Computed values

| Crystal | Functional | Remark | Harmonic Gibbs free energy of adsorption at 10 Pa and 200 °C [eV] | Harmonic Gibbs free energy of adsorption at 10 Pa and 300 °C [eV] | Harmonic Gibbs free energy of adsorption at 10 Pa and 400 °C [eV] |
|---|---|---|---|---|---|
| Al(CH3)Cl2 on the Al-terminated (10-11) surface of Ni2Al3 | rev-vdW-DF2 | this method missed its lab check on binding energies | -1.06 | -0.80 | -0.54 |
| CH2CHCCH on the mixed silicon/titanium-terminated Ti5Si3 (0001) surface | RPBE//rev-vdW-DF2 | the same calculation in rev-vdW-DF2 missed its lab check on binding energies; the program warned about an electronic state | -1.95 | -1.65 | -1.35 |